According to DFT-PBEsol, Ti45Si30C25 as a non-crystalline solid (generated by melt quenching) (remark: some light atoms bonded to each other; a learned potential made the glass) has a C–C distance of closest approach of 1.35 Å, a minimum C–Si nearest-neighbour separation of 1.83 Å, a minimum C–Ti nearest-neighbour separation of 1.96 Å, a Si–Si distance of closest approach of 2.29 Å, a minimum Si–Ti nearest-neighbour separation of 2.38 Å and a Ti–Ti distance of closest approach of 2.58 Å.